First-principles data

- Pt1 V11 (001) [Immm, orthorhombic], t_film = 6.2 Å: HSEsol calculated E_gap 0.0 eV
- TaRuO4 [I41md], (110) surface, 4.8 Å film: PBEsol+DMFT largest long-lived d-shell local moment in the paramagnetic state 0.850 μ_B, max. instantaneous d moment 1.437 μ_B
- ordered TaW0.75Mo0.25 [Pmmm, orthorhombic], neutral tantalum vacancy (next to 8 W), cell size N_atoms = 32: r2SCAN (remark: doubtful: the average over energy may be far from the value at the Fermi level itself, and can even change the other way) near-Fermi-level density of states (DOS, window half-width ≈ 0.4 eV) 0.779 states/eV per atom
- Mo4 Ta1 W5 (110) [P4/mmm, tetragonal], t_film = 4.5 Å: r2SCAN work function φ 4.6 eV
- Ni2 Pt1 Ru3 (100) [Pmma, orthorhombic], t_film = 7.4 Å: HSEsol (remark: doubtful: it includes the strain energy of another functional's geometry) surface formation energy 2.9 J/m²
- Ag1 Al3 La12 [P4/mmm, tetragonal], substitutional cadmium impurity at the aluminum site (site 2 of 2), 1 out of 6: r2SCAN unit-cell parameter a 4.989 Å, c-axis lattice parameter 20.05 Å, mean distance between the dopant and its 12 nearest neighbours 3.560 Å, change in cell volume per atom 0.643 %
- Nb1 Rh1 [Pmma, orthorhombic], substitutional silver impurity at the niobium site (site 1 of 2), 1 out of 12: PBEsol near-Fermi-level density of states (DOS, window half-width ≈ 0.4 eV) 0.845 states/eV per atom
- Ga6AlP2As5 [Cm]: DD-RSH-CAM calculated largest gap near EF 2.021 eV, calculated gap between the highest occupied and lowest unoccupied levels 2.021 eV
- 6R-tantalum(IV) sulfide [R3m, rhombohedral], substitutional cadmium impurity at the tantalum site (site 2 of 2), 1 out of 8: r2SCAN+rVV10 near-Fermi-level density of states (DOS, window half-width ≈ 0.4 eV) 0.423 states/eV per atom
- Mg2 Rh1 Si1 [P63/mmc, hexagonal], neutral silicon vacancy, 32-atom cell, chemical potentials of the pure elements: PET-MAD-S 1.6 (machine-learned potential) formation energy E_f 2.0 eV
- As1 N2 Ni4 Sb3 Sr4 [P1, triclinic]: WC (remark: doubtful: it includes the strain energy of another functional's geometry) formation energy per atom -0.7 eV per atom
- Cd1 Na1 O2 Rb1 (001) [C2/c, monoclinic], t_film = 4.8 Å: HSE06 surface formation energy 0.4 J/m²